Computed values

B$_2$Ni$_2$Y (Fddd), uniaxial strain ε = +2% along [001]
functional: r2SCAN+SOC
density of electronic states g(E) within roughly 0.2 eV on either side of the Fermi level: 0.554 states/eV per atom

BiCuFe (P4/nmm), uniaxial ε_[001] = +1.6%, ε$_⊥$ = 0
functional: DFT (LDA)
density of electronic states g(E) within roughly 0.2 eV on either side of the Fermi level: 0.482 states/eV per atom
spin polarization near the Fermi level: -13.65 %
largest atomic spin magnetic moment: 2.348 Bohr magnetons
orbital moment m$_{orb}$ of the most strongly magnetic element: 0.122 Bohr magnetons
strain energy: 1.418 meV per atom
uniaxial stress (+ tensile, − compressive): 1.753 GPa